We ran DFT-LDA on LiRhSe2 (space group R-3m) (remark: without LO-TO splitting) and found that its highest zone-center phonon is 242 cm-1.
When AlGa2BN4 (space group #156) is calculated with DFT (PBEsol), the calculated smallest direct gap is 2.856 eV.
When Ga4HgSb4Te (space group #160) (+2% [11-20] uniaxial strain) is calculated with PET-OMat-S (machine-learned potential), the lowest optical phonon at the zone centre (negative if imaginary) is 20.61 cm⁻¹.
We ran HSE06 hybrid DFT on Al5Mo3 (space group #65) (at the lattice parameters of Ta3Al5) and found that its calculated band gap is 0.00 eV.